Computed values

Ti6FeSb (space group P42/mnm), (001) surface by RPBE → RPBE-calculated hydrogen adsorption energy ΔE_H* -0.96 eV